Calculated properties

At the r²SCAN+rVV10 level, Sn4Te2SeS (P2/m) shows an E_f of -0.34 eV/atom.
According to r²SCAN, alpha-BaAl2Ge2 has a color coordinate L* of 79, a redness (a*) of -1, a yellowness (b*) of -2 and a C* (CIELAB color) of 2.
According to r²SCAN, YRh3 (R-3m) has a volume-normalized absorption cross section of a small nanosphere in water (400–700 nm) of 12 μm²/μm³ and a volume-normalized absorption cross section of a small nanosphere in water (700–1350 nm) of 3.2 μm²/μm³.
At the r²SCAN+rVV10 level, Y3P (Pnma) shows an average volume per atom of 26.4 Å³ per atom.
According to r²SCAN, Sc6As2P3S (C2/m) has a stiffness coefficient c46 of -7.1 GPa.
According to r²SCAN+U, Li3Nb2VO6 (C2/m) has a DOS effective mass md* of the conduction band of 9.7 mₑ, a conduction band effective density of states Nc at 300 K of 7.6e+20 cm⁻³, a splitting between the lowest CB and the next like-spin CB of 0.00 eV, an effective hole mass of 3.2 mₑ, a mdh* of 6.7 mₑ and a valence band effective density of states Nv at 300 K of 4.3e+20 cm⁻³.
At the r²SCAN level, Sr3Ni4Sb4 (I-43m) shows an abs(CQ) for Ni of 13.4 MHz, a highest ν_NQR(Ni) of 6.71 MHz, an electric field gradient Vzz at Sb of 0.06 ×10²¹ V/m², a η of the EFG at Sb of 0.00, an abs(CQ) for Sb of 0.752 MHz and a highest ν_NQR(Sb) of 0.226 MHz.
At the r²SCAN level, Rb3NaPbO4 (P21/c) shows a dE_g/dP of 50.4 meV/GPa, a calculated derivative of the band gap with respect to ln V of -1.69 eV, a calculated change in the smallest direct energy gap per unit volumetric strain of -1.65 eV and a bulk modulus (K) of 33.6 GPa.
According to r²SCAN+rVV10, AgPd3Te6 (R3) has a shortest Pd–Te bond length of 2.70 angstrom and a shortest Ag–Te bond length of 2.77 angstrom.
According to r²SCAN+rVV10, Cs3AcSc2Te6 (C2/m) has a convex hull distance ΔE_hull of 30 meV atom⁻¹, an E_coh of 4.02 eV/atom, a mass per unit volume of 5.28 g/cm3 and a heat of formation with spin-orbit effects included of -1.547 eV/atom.
According to r²SCAN+rVV10 shifted to the HSE06 gap, CuScSnTe3 (Pnma) has a calculated absorption onset relative to the band gap of 0.74 eV, a direct absorption onset at α = 10 μm⁻¹ of 1.88 eV, an absorption coefficient at 589 nm from direct transitions of 29 per μm and a maximum theoretical PV efficiency for a 0.5-micrometer-thick absorber (direct absorption only) of 14.4 %.
According to r²SCAN, Rb3GdSi2O7 (P63/mmc) has a total magnetic moment per atom of 0.54 μB/atom.